r2SCAN+rVV10 run on Si(100)-(2×1) with two Br atoms per dimer, one at each end, In atom (in C2H6In; bonded to 2 C, and to Br of the surface) of reacted InMe3 (split into C2H6BrIn (with Br from the slab, with no bond to the surface) and CH3 (on Si)), coverage 0.85 per nm² (remark: other products may be lower) finished: minimum bond distance r_min(In–C) = 2.14 angstrom, largest bonded In–C distance = 2.15 angstrom, adsorbate–surface In–Br bond length = 2.54 angstrom, perpendicular height above the outermost heavy atom of the adsorbate-free substrate = 2.9 angstrom